sphalerite-type ZnO with Na and Al occupying 25% and 25% of the cation sublattice, respectively (fully relaxed, single Zn24Na12Al12O48 SQS) was studied in DFT (PBEsol) (remark: not checked against measurements), where its a-axis lattice constant equals 4.589 Å. A Co dopant on a Ti site in antiferrodistortive O3SrTi (charge +1, spin 1, about C1 symmetry, nucleus: O with 1 Co at 1.85 Å, 1 Ti at 2.14 Å and 4 Sr at 2.69 to 2.76 Å, 1.85 Å from the atom with the most spin) was studied in r²SCAN on HSE06 geometries (remark: a lower, rearranged state exists; some of the distortion may be the host's own; in a test radical the isotropic part was over 25% off the all-electron value), where its ¹⁷O isotropic hyperfine coupling constant equals -0.77 MHz and its anisotropic ¹⁷O hyperfine coupling constant b (A∥ = a + 2b) equals 6.00 MHz. the reaction Ir(acac)3* → Ir(CH3C(O)CC(CH3)O)(acac)2* + H* on Ir(211) precovered with 2.2 Si per nm² (1.82 nm² cell, acac: acetylacetonate) was studied in RPBE//rev-vdW-DF2 (remark: the barrier may be far too high, as the path may not begin at the reactant's lowest pose; the reactant is unbound in this method, so this means little), where its activation barrier relative to the adsorbed reactant equals 1.08 eV. wurtzite Al0.67Sc0.33N with Ca on 4.17% of the cation sites and Ti on 4.17% of the cation sites (stress-free, one quasi-random Al28Sc16Ti2Ca2N48 cell, uniform polarization reversal through the layered hexagonal structure) was studied in DFT (LDA) (remark: the same calculation in r2SCAN+rVV10 missed its lab check; probably an upper bound; real films switch at far lower fields), where its intrinsic Ec from the steepest slope of the path (forward) equals 6.1 MV/cm and its intrinsic coercive field from the maximum slope of the switching path, backward equals 5.3 MV/cm. Within r²SCAN+rVV10 with HSE06 band edges, an Er dopant on a Zn site in ordered Mg0.5Zn0.5Se (No. 115) (ordered alloy, chemical potentials vs. elemental references: 0 eV (Er), 0 eV (Zn)) (remark: the guest's 4f shell is frozen; not checked against measurements) is found to have a formation energy at the VBM for charge state +1 of -3.62 eV, a formation energy at the VBM for charge state -1 of 2.30 eV and a defect formation energy at mid-gap of -2.15 eV. Within DFT (r2SCAN), a Sb dopant on a B site in cubic AsB (energetically preferred configuration in each charge state) (remark: not checked against measurements) is found to have a lowest eigenvalue of the elastic dipole tensor in charge state 0 (positive for lattice expansion) of 19.5 eV, an intermediate eigenvalue of the elastic dipole tensor in charge state 0 (positive for lattice expansion) of 19.5 eV and a P1 in the 0 charge state (elastic dipole principal values ordered P1 ≥ P2 ≥ P3, positive for dilatation of the crystal) of 27.9 eV. An ordered monolayer of the carboxylic acid C5H10O2 (R-COOH → RCOO* + ½ H2, R = butyl) on pristine RuAl(110) (packing density 3.99 molecules/nm², 1 per supercell) was studied in rev-vdW-DF2 (remark: r2SCAN+rVV10's magnetism here may be an artefact), where its N_gauche in the tails equals 0 per cell, its mean count of surface attachment bonds equals 2 per molecule and its mean molecule–substrate oxygen–ruthenium bond distance equals 2.12 Å. The band of the antisymmetric Hf-Cl stretch of Cl bonded to Hf (2 modes per cell) at the reacting site after the step O-H* + HfCl4 → O-HfCl3* + HCl on α-quartz SiO2(0001) with 9.7 geminal silanols per nm² (1.4 nm² per periodic cell) was studied in r²SCAN+rVV10 (remark: the product may have lower forms; less sure, as it couples to atoms that were held), where its fraction of the band's vibrational character from the assigned motion equals 59 %. A C atom (in C8H24N4Ta; bonded to 3 H and N; one of 8 alike) of the adsorbed product of the step O-H* + Ta(NMe2)5 → O-Ta(NMe2)4* + HNMe2 on hydroxylated m-HfO2(-111) surface with terminal OH, bridging OH and H2O coverages of 2.3, 2.3 and 2.3 nm⁻² (surface coverage 0.76 nm⁻²) was studied in PBEsol ΔSCF on r²SCAN+rVV10 geometries (remark: its lab check passed, but had no case like this; the product may have lower forms), where its C 1s BE (vs. E_vac of the adsorbate-free surface, one-point calibration to experiment) equals 289.97 eV. an extra Ca atom in amorphous SiOCN with 11% H (charge 0, mean over cells) was studied in DFT (r2SCAN) (remark: not checked against measurements; the glass is a bond-switching model), where its Em for migration 10 Å away from the lowest-energy site equals 2.24 eV. the gas-phase dissociative ionization e⁻ + ZrH(vinyl)3 → ZrH(vinyl)2⁺ + C2H3 + 2 e⁻ was studied in r²SCAN-D4//ωB97X-D3(BJ) (remark: not checked against measurements), where its minimum energy thermochemically required for the reaction at 0 K equals 9.44 eV. S on Si's site next to interstitial O in diamond cubic Si (Fd-3m) (net spin 0 μB at charge +2 and 1 μB at charge +1) was studied in DFT (r2SCAN) (remark: this method missed its lab check), where its trap level Et − Ev (2+/1+) equals 0.19 eV and its trap depth Ec − Et (2+/1+) equals 0.58 eV.